Calculated properties

| formula | symmetry | system | functional | result |
|---|---|---|---|---|
| TaNiRuPt | Pmmm, #47 | 99Ru Mössbauer spectrum | r2SCAN | isomer shift against Ru metal (Ru) -0.15 mm/s; quadrupole coupling (Ru) -0.42 mm/s; field gradient Vzz (Ru) -5.37 ×10²¹ V/m²; field gradient's asymmetry (Ru) 0.92 |
| LiMoF₄ | P2₁/c, #14 | - | r2SCAN+U shifted to the HSE06 gap | refractive index at 589 nm (at 27° from c) 1.60; refractive index at 589 nm (along b) 1.61; refractive index at 589 nm (at 50° from a) 1.64 |
| Tl₂InCl₅ | C2/c, #15 | - | r2SCAN+rVV10 | formation energy -1.36 eV/atom |
| TaMnRuGa | F-43m, #216 | - | r2SCAN | reflectance (450 nm) 44 %; reflectance (550 nm) 50 %; reflectance (633 nm) 49 %; reflectance (650 nm) 49 % |